Simulation summary

When the reaction O-Zr(NMe2)2(OH)* + H2O → O-Zr(NMe2)(OH)2* + HNMe2 (co-reactant's ligand exchange; following O-H* + Zr(NMe2)4 → O-Zr(NMe2)3* + HNMe2 and then O-Zr(NMe2)3* + H2O → O-Zr(NMe2)2(OH)* + HNMe2; the grafted Zr is bonded to one O and one OH of the surface) on (101) surface of α-cristobalite SiO2 with 4.9 Q³ silanols per nm² (simulation cell of area 1.63 nm²) is calculated with transition-state theory on r²SCAN+rVV10 (remark: this method missed its lab check on barriers; a barrierless path may exist; a lower path may exist), the log10 surface reaction rate constant (s⁻¹, from the adsorbed state, 100 °C) is 8.7, the log10 surface reaction rate constant (s⁻¹, from the adsorbed state, 200 °C) is 9.6, the log10 surface reaction rate constant (s⁻¹, from the adsorbed state, 300 °C) is 10.2 and the log10 surface reaction rate constant (s⁻¹, from the adsorbed state, 400 °C) is 10.6.
We ran PW6B95-D3(BJ)//ωB97X-D3(BJ) on the bimolecular gas-phase exchange TiBr4 + TiCl4 → TiBr3Cl + TiBrCl3 (remark: not checked against measurements) and found that its enthalpy change from reactants to products at 298 K is 0.4 kJ/mol.
When SnO2 (P42/mnm) with a substitutional selenium concentration of 1.1×10²¹ cm⁻³ (4.17% of the tin positions) (periodic dopants in the neutral charge state, lattice vectors of the r2SCAN-relaxed undoped host, spin-orbit effects omitted) is calculated with LAK on r²SCAN geometries (remark: not checked against measurements), the calculated center of gravity of the in-gap impurity band relative to the valence-band maximum is 0.66 eV, the calculated lowest energy of the dopant-induced band in the gap, referenced to the top of the valence band is 0.43 eV, the calculated in-gap impurity band maximum above the valence band edge is 0.72 eV, the fractional occupation of the impurity band in the band gap is 100 %, the Se-projected weight of the in-gap impurity band is 19 % and the total projected weight of the in-gap impurity states on Se's neighbors is 58 %.
We ran HISS on V_Si close to the interface between pseudomorphic Ge and Si(001) (3.4 Å into Si from interface 1, 4-fold Si-coordinated site) (remark: one site in one model; shallow levels aren't counted; a nearby site is lower; a lower state of another sort isn't counted; the defect moves or rebonds away from this site) and found that its ground-state charge state in the p-type limit (EF at the Ge VBM) is -1 e and its charge state of lowest formation energy at the Ge conduction band minimum is -2 e.
When a surface Hf atom (bonded to 6 O; 0.9 Å below the adsorbate-free surface's top heavy atom) beside reacted Cl2 (split into Cl (on Hf) and Cl (on O)) on bare m-HfO2(001) surface (surface coverage 0.95 nm⁻²) is calculated with r²SCAN ΔSCF on r²SCAN+rVV10 geometries (remark: its lab check passed, but had no case like this; the surface is metastable, as it has a lower form; its calibration, in a metal, may not carry over; other products may be lower; less sure for a transition metal in a compound), the Hf 4f7/2 binding energy (referenced to the vacuum level of the adsorbate-free surface, calibrated to one measured line) is 22.01 eV.
We ran rev-vdW-DF2 on the reaction Pt(CH3)2(CO)2* → Pt(CH2)(CH3)(CO)2* + H* on Si-terminated PtSi(011) (axes b < a < c) precovered with 5.7 I per nm² (1.58 nm² cell) (remark: this method missed its lab check on clean surfaces' barriers; the surface itself rearranges; it binds differently on the clean surface) and found that its change in transition-state energy from the clean surface, with both energies relative to the gas is 2.76 eV.
We ran r²SCAN on the (P_{Ge}–Sb_{Ge}) defect complex in diamond-cubic germanium (C_3v configuration in the 0 charge state, lattice constants fixed at measured values) and found that its mean P–Ge distance over 3 neighbors of the defect P atom in a 64-site cell with one k-point is 2.344 Å and its total spin magnetic moment is 0 μB.
When the (C_{N}–H_{i}) defect complex in h-boron nitride (space group P6_3/mmc) (at the measured lattice, charge -1, spin 1/2, about C3v symmetry, nucleus: C with 1 H at 1.29 Å and 3 B at 1.51 Å, part of the defect, 1.29 Å from the atom with the most spin) is calculated with HSE (remark: this charge is never the stable one), the carbon-13 contact hyperfine coupling is 95.3 MHz, the anisotropic ¹³C HFC A_aniso (A∥ = A_iso + 2A_aniso) is 3.77 MHz, the local spin population from Voronoi analysis is 0.075 electrons, the net s-electron spin within the atom's projector augmented-wave sphere is 0.013 electrons and the p-projected spin magnetization within the atom's PAW sphere is 0.017 electrons.
We ran r²SCAN + one-dimensional multiphonon theory with HSE06 coupling on the point defect Ru_{i} in 4H-silicon carbide (space group P6_3mc) (total magnetic moment 1 μB for q = -1 and 0 μB for q = -2) (remark: the carrier changes its orbital on the way; such values missed their lab check badly, and real capture can be far faster) and found that its direct multiphonon electron capture cross-section at 300 K, charge state -1 is 1.7e-16 cm².
We ran B3LYP-D4/C-PCM with 12 explicit outer waters on aqueous [Sr(SO4)(OH)(H2O)5]⁻ (dodecahedral, singlet, ligand bound by 2 sulfuryl O; ligand, in any protonation state: sulfate) and found that its mean Sr–ligand bond length via the sulfuryl O donors is 2.633 Å, its mean Sr–O(hydroxo) distance is 2.551 Å, its d_avg(Sr–OH₂) is 2.688 Å, its nHB donated to outer-shell waters is 6 and its no. of H-bonds accepted from outer H₂O is 10.
We ran harmonic transition-state theory on RPBE//rev-vdW-DF2 on BH3* + Cl* → BH2* + HCl* over Rh(211) at an Cl precoverage of 5.6 per nm² (A = 1.07 nm²) (remark: the layer rearranges into a higher form than its reference, and a lower one may exist) and found that its log10(kf/s⁻¹) at 200 °C, per site at unit coverages is 10.2, its log10(kf/s⁻¹) at 300 °C, per site at unit coverages is 10.8, its log10(kf/s⁻¹) at 400 °C, per site at unit coverages is 11.2 and its log₁₀(k_−1/s⁻¹), reverse step, per site with θ = 1 for each reacting adsorbate, T = 300 °C is 8.6.
We ran r²SCAN+rVV10 on Hf0.5Zr0.5O2 in the tetragonal P42/nmc phase with 9.38% lanthanum and 9.38% vanadium substitution on the cation sublattice (0 GPa, Hf13Zr13La3V3O64 quasirandom supercell, single configuration) (remark: the tetragonal cell is distorted, and is tetragonal only on average) and found that its crystal density is 7.697 g/cm³ and its effective polar-mode frequency is 240 cm⁻¹.